| compound | symmetry | theory | formation energy [eV per atom] |
|---|---|---|---|
| hexagonal Zr5Rh3 | P63/mcm, no. 193 | r²SCAN | -0.64 |